Simulation summary

crystal; symmetry; case; method; remark; result
ordered Ga0.625Al0.375P0.625As0.375; P1; neutral vacant Ga site (Va_Ga) (site 3 of 5), simulation box of 32 atoms; r²SCAN; doubtful: the moment doesn't fit the electron count, so bands are partly filled on this k-mesh; "net magnetic moment of the simulation cell (spin only) 0.558 μ_B; max. atomic spin moment m_s 0.099 μ_B"
wolframite-type NiMoO4; -; Co dopant on a Ni site (Co_Ni), 1/4 substitution; r2SCAN+rVV10; not the ground state; "net magnetic moment of the simulation cell (spin only) 9 μ_B; max. atomic spin moment m_s 2.583 μ_B"
B1 AlN; -; Mo dopant on an Al site (Mo_Al), 1/27 substitution; r2SCAN+D3(BJ)-ATM; -; "net magnetic moment of the simulation cell (spin only) 3 μ_B; max. atomic spin moment m_s 1.748 μ_B"
ZnMn2SnO6; R3; N dopant on an O site (N_O) (3-fold site), 1/24 substitution; GGA-PBEsol; -; "net magnetic moment of the simulation cell (spin only) 31 μ_B; max. atomic spin moment m_s 3.634 μ_B"
Gd2O3; Ia-3; Zr substituting for Gd (site 1 of 2), 1 in 16; r²SCAN; doubtful; "net magnetic moment of the simulation cell (spin only) 105 μ_B; max. atomic spin moment m_s 6.923 μ_B"
K3Ta2FeO9; P-3m1; neutral antisite Fe on the Ta sublattice (Fe_Ta), simulation box of 30 atoms; TM; doubtful: the moment doesn't fit the electron count, so bands are partly filled on this k-mesh; "net magnetic moment of the simulation cell (spin only) 12.82 μ_B; max. atomic spin moment m_s 3.678 μ_B"
AgCuAsO4; I-4; Cd substituting for Ag, 1 in 4; r²SCAN; -; "net magnetic moment of the simulation cell (spin only) 3 μ_B; max. atomic spin moment m_s 0.552 μ_B"
beta-GaSe; -; Ta dopant on a Se site (Ta_Se), 1/16 substitution; rMS-RPBEl; -; "net magnetic moment of the simulation cell (spin only) 1 μ_B; max. atomic spin moment m_s 0.610 μ_B"
CrMnSb2O8; Cmmm; neutral He at an interstitial site (He_i), simulation box of 24 atoms; TM; not the ground state; "net magnetic moment of the simulation cell (spin only) 13.98 μ_B; max. atomic spin moment m_s 3.618 μ_B"
Al2Se2Te; I4_1md; I dopant on a Te site (I_Te), 1/8 substitution; SCAN; -; "net magnetic moment of the simulation cell (spin only) 1 μ_B; max. atomic spin moment m_s 0.110 μ_B"
Ru3Co6Cu5; P3m1; Ag dopant on a Ru site (Ag_Ru) (site 2 of 3), x_Ag = 16.7%; r²SCAN; doubtful: the cells may be in different spin or electronic states, so their differences needn't come from the stated change; net magnetic moment of the simulation cell (spin only) 22.29 μ_B
BiVO4; Pnna; W dopant on a vanadium site (W_V), 1/8 substitution; r2SCAN+D3(BJ); -; "net magnetic moment of the simulation cell (spin only) 1 μ_B; max. atomic spin moment m_s 0.402 μ_B"
FrAgGeF6; P312; neutral Ag interstitial (Ag_i), simulation box of 27 atoms; GGA-PBEsol; -; "net magnetic moment of the simulation cell (spin only) 0.926 μ_B; max. atomic spin moment m_s 0.244 μ_B"
perovskite YTiO3; Pnma; W substituting for Ti, 1 in 8; r²SCAN; -; net magnetic moment of the simulation cell (spin only) 10 μ_B
Al2TeSe4; I4/m; P dopant on a Se site (P_Se), 1/16 substitution; r²SCAN; -; "net magnetic moment of the simulation cell (spin only) 0.994 μ_B; max. atomic spin moment m_s 0.245 μ_B"
La2CoPtO6; P21/c; neutral H interstitial, 40-atom cell; optB88-vdW; -; "net magnetic moment of the simulation cell (spin only) 11 μ_B; max. atomic spin moment m_s 2.287 μ_B"
RbCrSe2; R3m; neutral Se vacancy (site 2 of 2), 28-atom cell; SCAN+rVV10; -; "net magnetic moment of the simulation cell (spin only) 23 μ_B; max. atomic spin moment m_s 3.542 μ_B"
CsK4CuO2Se; P4/mmm; As dopant on an O site (As_O), 1/8 substitution; SCAN+rVV10; -; "net magnetic moment of the simulation cell (spin only) 1 μ_B; max. atomic spin moment m_s 0.243 μ_B"
Sc2Mn2O7; Fd-3m; Re dopant on a Mn site (Re_Mn), 1/8 substitution; GGA-PBEsol; -; "net magnetic moment of the simulation cell (spin only) 20.1 μ_B; max. atomic spin moment m_s 2.525 μ_B"
TiBr2I; Ama2; neutral Ti on the I site, periodic cell with 32 atoms; HSE06+D3(BJ); doubtful; "net magnetic moment of the simulation cell (spin only) 3 μ_B; max. atomic spin moment m_s 0.848 μ_B"
BaSr2Ti3O9; P4/mmm; neutral vacant O site (Va_O) (site 4 of 4), simulation box of 30 atoms; GGA-PBEsol; doubtful: the moment doesn't fit the electron count, so bands are partly filled on this k-mesh; "net magnetic moment of the simulation cell (spin only) 1.142 μ_B; max. atomic spin moment m_s 0.111 μ_B"
SrBeSbH; P3m1; neutral Be interstitial (Be_i), simulation box of 72 atoms; r2SCAN+D4; doubtful: the moment doesn't fit the electron count, so bands are partly filled on this k-mesh; "net magnetic moment of the simulation cell (spin only) 0.998 μ_B; max. atomic spin moment m_s 0.198 μ_B"
inverse spinel CuGa2O4; Imma; Si dopant on a Ga site (Si_Ga) (4-fold site), 1/8 substitution; vdW-DF2; -; "net magnetic moment of the simulation cell (spin only) 3.042 μ_B; max. atomic spin moment m_s 0.527 μ_B"
Li4SrAs2; R-3m; S substituting for As, 1 in 14; HSE06; doubtful; "net magnetic moment of the simulation cell (spin only) 0.250 μ_B; max. atomic spin moment m_s 0.004 μ_B"
Al2B4N5As; R3; neutral B interstitial (B_i), simulation box of 48 atoms; TM; -; "net magnetic moment of the simulation cell (spin only) 1 μ_B; max. atomic spin moment m_s 0.151 μ_B"
wurtz-stannite Cu2CdSiS4; -; Se dopant on a Cu site (Se_Cu), 1/8 substitution; GGA-PBEsol; -; "net magnetic moment of the simulation cell (spin only) 0.926 μ_B; max. atomic spin moment m_s 0.201 μ_B"
delafossite CuAlO2; R-3m; Ta dopant on a Cu site (Ta_Cu), x_Ta = 25%; r2SCAN+D3(BJ)-ATM; -; "net magnetic moment of the simulation cell (spin only) 1.968 μ_B; max. atomic spin moment m_s 0.555 μ_B"
TlCoB2O6; R-3; Mn dopant on a Co site (Mn_Co), 1/4 substitution; r²SCAN; doubtful: the cells may be in different spin or electronic states, so their differences needn't come from the stated change; "net magnetic moment of the simulation cell (spin only) 14 μ_B; max. atomic spin moment m_s 2.975 μ_B"
HfPtS2Se2; P-3m1; Sb dopant on a Se site (Sb_Se), 1/8 substitution; MS0; -; "net magnetic moment of the simulation cell (spin only) 1 μ_B; max. atomic spin moment m_s 0.296 μ_B"
CsAuF4; C2/m; Mg dopant on an Au site (Mg_Au) (site 2 of 2), 1/4 substitution; WC; doubtful: the moment doesn't fit the electron count, so bands are partly filled on this k-mesh; "net magnetic moment of the simulation cell (spin only) 0.779 μ_B; max. atomic spin moment m_s 0.164 μ_B"
NaVO2F2; P2_1; Pb dopant on a Na site (Pb_Na), 1/4 substitution; PBEsol+U; -; "net magnetic moment of the simulation cell (spin only) 1 μ_B; max. atomic spin moment m_s 0.361 μ_B"
1T-VS2; P-3m1; Sb substituting for V, 1 in 9; HISS; -; "net magnetic moment of the simulation cell (spin only) 9 μ_B; max. atomic spin moment m_s 1.622 μ_B"